Calculations on a (112) slab of Al-Sc compound Al₃Sc (L12 structure, unreconstructed, vicinal to (111), second lowest-energy edge termination in PBEsol at midway chemical potentials, whose least coordinated atom is Al with 7 neighbours, with 0.33 fewer Sc atoms per period than the crystal and its terraces would have) with r²SCAN+rVV10 on rescaled PBEsol geometries (remark: not checked against measurements) yield a work function of 4.19 eV.

Calculations on the O–Ag pair (neutral atoms, isolated) (lowest electronic state found, head-on collision, by centre-of-mass energy) with scalar-relativistic LDA (remark: not checked against measurements) yield a distance of closest approach (at 1 eV) of 1.452 Å, a distance of closest approach (at 3 eV) of 1.391 Å, a distance of closest approach (at 10 eV) of 1.260 Å, a distance of closest approach (at 30 eV) of 1.085 Å, a distance of closest approach (at 100 eV) of 0.855 Å and a distance of closest approach (at 300 eV) of 0.653 Å.

Calculations on an Ir dopant on a Zr site in monoclinic ZrO₂ in P2₁/c, no. 14 with DD-RSH-CAM yield an emission width at 300 K (electron capture at charge 0) of 0.65 eV.

Calculations on Rh(acac)(cod) adsorbed on Rh(211) (acac: acetylacetonate, cod: 1,5-cyclooctadiene) with rev-vdW-DF2 yield a longest Rh-C bond length within the adsorbate of 2.13 Å.

With ωB97M-V//ωB97X-D3(BJ), we obtain for an intermediate complex in the ligand exchange WBr₅ + BH₃ → WHBr₄ + BH₂Br in the gas phase (doublet, with both the old and the new bonds) (remark: not checked against measurements; strong spin-orbit coupling is left out) an enthalpy at 298 K relative to the separated reactants of -81.0 kJ/mol.

Calculations on Mo(CO)₆ adsorbed on an amorphous Si₂N₂O surface terminated with 1.7 NH₂, 3.4 OH and 3.4 NH groups per nm² (coverage 0.85 per nm², intact) with r²SCAN+rVV10 (remark: one small patch, and a learned potential made the glass; the surface is metastable, as it has a lower form) yield a net Bader charge on the adsorbate of -0.03 e and a vacuum level shift on adsorption of 0.09 eV.

Calculations on the reaction Mo((CH3)3CN)(NH)* → Mo((CH3)3CN)* + NH* on Mo/N-terminated β-Mo2N(001) with r²SCAN+rVV10//rev-vdW-DF2 (remark: the same calculation in rev-vdW-DF2 missed its lab check; the program warned about an electronic state) yield an activation barrier from the adsorbed reactant of 1.59 eV.

Calculations on gaseous Mo(NMe2)3 (name: tris(dimethylamido)molybdenum) with ωB97M-V//ωB97X-D3(BJ) yield a change in the anion's energy on relaxing from the neutral's geometry of -0.07 eV.

Calculations on the third intermediate in the aqueous cleavage of the Si-O bond of Si(OSiH3)F2-OSiH3 (a cluster model of SiO2) by HF (4 further explicit waters, etchant at 1 mol/L, associative path; at this point: adduct) with B3LYP-D4/C-PCM yield a Si-O distance (bond to the leaving group) of 1.903 Å.

Calculations on the band of the C-F stretch of CF bonded to C and two F (mixed with the skeletal bend at C bonded to C and three F; one mode per cell) at the reacting site after the step OH* + CF3COOH → O2CCF3* + H2O on hydroxylated (1̄11)-oriented monoclinic HfO₂ surface with 2.3 × 10¹⁴ terminal and 2.3 × 10¹⁴ bridging OH per cm² (1.3 nm² cell) with r²SCAN+rVV10 (remark: the product may have lower forms) yield a mean length of the stretching bonds of 1.337 Å, a Cartesian force constant between the bond's two atoms (along the bond) of 25.6 eV/Å² and a share of the named motion in the band of 46 %.

Calculations on the reaction Mo(CH2CHCH2)Cp(CO)2* → Mo(CH2CHCH2)Cp(CO)* + CO* on Mo(110) with r²SCAN+rVV10//rev-vdW-DF2 (remark: this method puts whole depositions too far uphill) yield a reaction energy (each species adsorbed separately) of -0.06 eV.

Calculations on gaseous MoOBr3 (name: tribromooxomolybdenum) with ωB97X-D3(BJ) yield a Mo-O distance of 1.637 Å, a Mo-Br distance (center to ligand) of 2.382 Å, a smallest Br-Mo-Br angle of 103 degrees, a largest Br-Mo-Br angle of 116 degrees, a smallest Br-Mo-O angle of 104 degrees and a largest Br-Mo-O angle of 115 degrees.

Calculations on cleavage through a sheet of Bi on Al sites in the (111) plane of Al in Fm-3m (3.63 Bi per nm² or 1 per 4 primitive cells of the plane, neutral cell, cut between atomic planes 2.30 Å apart) with r2SCAN (remark: the guests' form in the crystal is probably only metastable) yield a rigid separation energy (rigidly separated, far apart) of 1.240 J/m².

Calculations on a F dopant on an O site in ZnInGaO₄ (zinc indium gallium oxide) in R3m, no. 160 (ordered model, (1 Ga + 3 Zn)-coordinated O site, charge +1, no free-carrier scattering, averaged over directions) with HSE06 (partly with r²SCAN force constants) + T-matrix and Boltzmann transport (remark: the same calculation in r2SCAN missed its lab check on dopants that give free carriers; the defect's scattering is probably a little low; the real, disordered material conducts heat much less well) yield a lattice thermal conductivity at 300 K (1e17 defects/cm³) of 25.4 W/(m K), a lattice thermal conductivity at 300 K (1e18 defects/cm³) of 25.3 W/(m K), a lattice thermal conductivity at 300 K (1e19 defects/cm³) of 24.9 W/(m K), a lattice thermal conductivity at 300 K (1e20 defects/cm³) of 22.0 W/(m K) and a lattice thermal conductivity at 300 K (1e21 defects/cm³) of 14.7 W/(m K).

Calculations on an O vacancy near the interface of amorphous HfO2 on amorphous InGaZn4O7 (5.5 Å into the amorphous InGaZn4O7 from interface 1, at a site bonded to 1 In + 3 Zn) with HSE06 (remark: one site in one model; the glass itself may hold the carrier; a nearby site is lower; a lower state of another sort isn't counted; not converged with the cell's size; a lower structure may be missing; this method missed its lab check) yield a transition level above valence band of amorphous InGaZn4O7 (+2/0) of 2.45 eV, a transition level below conduction band of amorphous InGaZn4O7 (+2/0) of 0.02 eV, a transition level above valence band of amorphous HfO2 (+2/0) of 2.15 eV and a transition level below conduction band of amorphous HfO2 (+2/0) of 3.41 eV.

With RPBE + dilute-defect thermodynamics with r²SCAN vibrations, we obtain for the Al self-interstitial in Al-Ti compound Al₂Ti in Cmmm, no. 65 (Al-Al dumbbell on Al's site, oriented about ⟨001⟩, with the a axis shorter than b) (remark: not checked against measurements) a log10 of the equilibrium concentration per lattice site at 400 °C (stoichiometric crystal) of -25.7, a log10 of the equilibrium concentration per lattice site at 400 °C (0.2 at.% excess Al) of -24.0 and a log10 of the equilibrium concentration per lattice site at 400 °C (0.2 at.% excess Ti) of -27.4.

With r²SCAN+rVV10, we obtain for a surface Ru atom (bonded to H, 6 Al and 4 Ru, and to C and Al of the adsorbate; 0.2 Å above the adsorbate-free surface's top heavy atom) beside intact adsorbed AlEt3 on bare, unpassivated (110) RuAl (coverage 1.00 per nm²) a bond length Ru-Al (to the adsorbate) of 2.67 Å.

Calculations on the [Ta(C₃H₄O₃)(OH)₃(H₂O)] species in an aqueous medium (distorted octahedral, singlet, ligand bound by 1 alcohol O and 1 carboxyl O; ligand, in any protonation state: L-lactate) with ωB97M-V/SMD//B3LYP-D4 with no outer waters yield a HOMO energy of -10.066 eV, a LUMO energy (may be a diffuse state) of 0.707 eV, a continuum solvation energy of -153.0 kJ/mol and a dipole moment of 10.22 D.

With ωB97M-V/SMD//B3LYP-D4, we obtain for rupture of the Si–O linkage of Si(OH)₂F-OSiH₃ (a molecular model of SiO₂) on attack by HF together with HCl in water (3 further explicit waters, etchant at 1 mol/L, its parts already together, associative path) (remark: this method missed its lab check) an electronic energy of the product complex relative to the separated reactants of -64.3 kJ/mol.

With optB88-vdW//rev-vdW-DF2, we obtain for SiF₂I on the Ni/Si-terminated (111) surface of NiSi (remark: the same calculation in rev-vdW-DF2 missed its lab check) a formation energy (against HF(g), SiH4(g), HI(g) and H2(g)) of -4.45 eV.

With r²SCAN on HSE06 geometries, we obtain for N on O's site next to P on Si's site in α-quartz SiO2 in P3221 (charge -1, spin 1/2, about C1 symmetry, nucleus: Si with 4 O at 1.60 to 1.62 Å, 2.99 Å from the atom with the most spin) (remark: this charge is never the stable one; the isotropic part lacks core polarization) an isotropic ²⁹Si hyperfine coupling a of 9.91 MHz and an axial ²⁹Si hyperfine coupling b (A∥ = a + 2b) of 0.51 MHz.

With PBEsol ΔSCF on r²SCAN+rVV10 geometries, we obtain for an O atom (in O3Ru; bonded to Ru, and to 2 Si of the surface; one of 2 alike) of reacted RuO4 (split into O2Ru (on Si) and 2 × O (on Si)) on Si(100)-2×1 surface saturated with H–Si–Si–OH dimers, all oriented the same way within a row (coverage 0.85 per nm²) (remark: not checked against measurements; other products may be lower) a core-level O 1s binding-energy shift (relative to O bonded to Ru in gaseous RuO4) of -3.35 eV.

With detailed balance with unit sticking on RPBE//rev-vdW-DF2, we obtain for AlHBr₂ adsorbed on the Al-terminated Al₃Ta(110) surface (remark: the same calculation in rev-vdW-DF2 missed its lab check on binding energies) a log10 of the desorption rate constant in s⁻¹ (200 °C) of 1.0, a log10 of the desorption rate constant in s⁻¹ (300 °C) of 3.8 and a log10 of the desorption rate constant in s⁻¹ (400 °C) of 5.7.

With r²SCAN+rVV10, we obtain for Si(OEt)4 adsorbed on a free monolayer of h-BN (coverage 0.74 per nm², intact) (remark: not checked against measurements) an adsorption energy (negative if bound) of -0.71 eV.